DFT results

| Compound | Symmetry | Case | Functional | Remark | Result |
|---|---|---|---|---|---|
| TiCoPdGa | I-4m2 | - | HSE06 hybrid DFT | doubtful: the average over energy may be far from the value at the Fermi level itself, and can even change the other way | density of states N(E) averaged over approximately EF ± 0.4 eV 0.199 states/eV per atom |
| RuO2 | Pa-3 | Bi substituting for Ru, 1 in 8 | WC | - | density of states N(E) averaged over approximately EF ± 0.4 eV 0.587 states/eV per atom |
| MgZrGa2 | P4/mmm | - | r2SCAN meta-GGA | - | density of states N(E) averaged over approximately EF ± 0.4 eV 0.296 states/eV per atom |
| Hf1 Mo1 N6 Ti4 | C2/m | neutral O at an interstitial site, 36-atom supercell | DFT (PBEsol) | - | density of states N(E) averaged over approximately EF ± 0.4 eV 0.371 states/eV per atom |
| Bi1 Hf1 Zr1 | Pnma | substitutional Mg on the Bi site, substituted fraction x = 1/8 | DFT (PBEsol) | - | density of states N(E) averaged over approximately EF ± 0.4 eV 0.890 states/eV per atom |
| Al2 Pd7 Sr3 | C2/m | - | DFT (PBEsol) | - | density of states N(E) averaged over approximately EF ± 0.4 eV 0.381 states/eV per atom |
| Ag3 Bi3 Ga1 S8 | R-3m | neutral native Ga interstitial, 30-atom supercell | r2SCAN meta-GGA | - | density of states N(E) averaged over approximately EF ± 0.4 eV 0.087 states/eV per atom |
| WMo5Al2 | P-4m2 | neutral W vacancy, 32-atom cell | rVV10 | - | density of states N(E) averaged over approximately EF ± 0.4 eV 0.554 states/eV per atom |
| Mn2B (dimanganese boride) | I4/mcm | substitutional Mo on the Mn site, substituted fraction x = 1/16 | BLYP | - | density of states N(E) averaged over approximately EF ± 0.4 eV 0.997 states/eV per atom; total spin magnetic moment of the cell 0.048 μB; highest spin magnetic moment among all atomic sites 0.043 μB |
| Ga3 La2 Pt4 Y1 | C222 | substitutional Ge on the Ga site (8-fold site), substituted fraction x = 1/9 | DFT (PBEsol) | - | density of states N(E) averaged over approximately EF ± 0.4 eV 0.629 states/eV per atom |
| Co1 La1 Ni1 | P-6m2 | neutral N at an interstitial site, 24-atom supercell | DFT-LDA | doubtful: the average over energy may be far from the value at the Fermi level itself, and can even change the other way | density of states N(E) averaged over approximately EF ± 0.4 eV 1.118 states/eV per atom |
| Ag2 Ir13 Ta12 | C2 | widely separated impurity pair | r2SCAN meta-GGA | - | density of states N(E) averaged over approximately EF ± 0.4 eV 0.561 states/eV per atom |
| RuPt2 | I4/mmm | neutral Ru-on-Pt antisite, 27-atom cell | HSE06 hybrid DFT | - | density of states N(E) averaged over approximately EF ± 0.4 eV 0.891 states/eV per atom |
| Hf1 P3 Y2 | P-3m1 | - | DFT (PBEsol) | - | density of states N(E) averaged over approximately EF ± 0.4 eV 0.256 states/eV per atom |
| Fe1 Sc1 Si1 | P4/nmm | neutral Sc-site vacancy, 24-atom supercell | HSE06 hybrid DFT | - | density of states N(E) averaged over approximately EF ± 0.4 eV 0.399 states/eV per atom |
| Co2 La3 Sn7 | P2/m | neutral O at an interstitial site, 24-atom supercell | DFT (PBEsol) | - | density of states N(E) averaged over approximately EF ± 0.4 eV 0.590 states/eV per atom |